Simulation summary

Task: estimate the HSE06 result for thortveitite-type Sc2Ge2O7 (at 12 GPa).
Answer: calculated lowest direct bandgap 6.712 eV and median optical excitation energy 11.74 eV

Task: estimate the r2SCAN result for kyanite (Al2SiO5) (P-1) (-1% biaxial strain in the (001) plane) (remark: doubtful: a label or description may not fit the structure that was computed).
Answer: minimum first-shell coordination distance d_min of Al 1.825 Å, maximum first-shell bond length around aluminum 1.981 Å and lattice strain perpendicular to the (001) planes 0.578 %

Q: What does HSE12s+SOC give for InPt2Y2 (P4/mbm) (+3% biaxial strain in the (001) plane) (remark: doubtful)?
A: The average DOS within approximately ±0.2 eV of the Fermi level is 0.422 states/eV per atom.

Task: estimate the SCC-DFTB (tight binding) result for C (C2/m) (-1% uniaxial strain along [100]).
Answer: electron band mass 0.84 m₀
As measured, unstrained C (diamond, Fd-3m) has an electron mass of 0.386 m_e (single crystal, conductivity, time-resolved cyclotron resonance).